{"compound": "dehydrated a-SiO2 (strained, exposed Si sites, 1.4 free OH nm⁻²)", "system": "Cl atom (bonded to Si of the surface) of reacted BCl3 (split into BCl2 (on O) and Cl (on Si)), coverage 0.69 × 10¹⁴ cm⁻²", "method": "r2SCAN ΔSCF on r2SCAN+rVV10 geometries", "remark": "its lab check passed, but had no case like this; one small patch, and a learned potential made the glass; the surface is metastable, as it has a lower form; other products may be lower", "Cl 2p3/2 BE (vs. E_vac of the adsorbate-free surface, one-point calibration to experiment) [eV]": 206.03}